Crystal, Symmetry, Theory, Result, lab value
VMoO5, Ama2, DFT-HSE06, computed minimum direct band gap 2.91 eV, "VMoO5 (P4/n): optical gap 0.9 eV (direct allowed extrapolation, lower of two edges, photoacoustic spectroscopy)"
Sr2Sn(OH)8, P21/c, r²SCAN+rVV10, E_form -1.75 eV per atom, -